According to DFT (PBE), Os$_{2}$Ni$_{5}$La$_{2}$B$_{6}$ [C2/m] has a cell volume per atom of 12.6 Å3/atom.